| Compound | Symmetry | System | Method | Calculated minimum direct band gap [eV] |
|---|---|---|---|---|
| Na2ClBr | R-3m | +2% biaxial (10-10) strain at constant perpendicular cell length | PBE+SOC | 3.880 |